{"compound": "rhombohedral Ge8Si7C", "space_group": "R3m, rhombohedral", "method": "DFT (r2SCAN)", "mass per unit volume [g/cc]": 4.048, "average nearest-neighbor distance ⟨dNN⟩ [angstrom]": 2.318, "a-axis lattice constant [angstrom]": 3.855, "unit cell dimension c [angstrom]": 75.52, "average distance from the Ge site to its first coordination shell [angstrom]": 2.368}